Calculations on WMoSe6 (Pmma) with PET-OMAD-S (machine-learned potential) (remark: doubtful: it relaxed to a cell whose proportions differ from the given one's by over 8%; without LO-TO splitting) yield a highest-frequency Γ mode without LO–TO splitting of 356 cm^-1.
Calculations on ZrSiC₂ (P6₃mc, #186) ((0001) biaxial strain, ε = -2.4%) with PET-OMAD-S+D3(BJ) (machine-learned potential) yield a total energy per atom referenced to zero strain of 13.55 meV per atom and an average in-plane stress (tensile positive) of -7.497 GPa.